First-principles data

## Sn$_2$HfS$_5$Se (Cm)
rVV10 results
bulk modulus: 35 GPa

## ordered Mg$_{0.25}$Cd$_{0.5}$Zn$_{0.25}$O (Imma)
PBEsol results
bulk modulus: 156 GPa

## In$_3$Ba$_2$Ge (R-3m)
PBEsol results
bulk modulus: 42 GPa

## Bi$_2$SO$_6$ (C2/c)
PBEsol results
bulk modulus: 107 GPa

## HfSc$_2$BaO$_6$ (R3)
SevenNet-0 (machine-learned potential) results
bulk modulus: 127 GPa

## V3SnN (Pm-3m)
r²SCAN results
bulk modulus: 212 GPa

## Ag$_2$SrSe$_2$ (P-3m1)
PBEsol results
bulk modulus: 57 GPa

## Bi$_2$ZnCaBa (Cmc2$_1$)
PBEsol results
bulk modulus: 35 GPa